When ordered Zr0.5Ti0.5S2 in P-3m1 is calculated with PBE+D3(BJ), the volume is 20 Å³ per atom.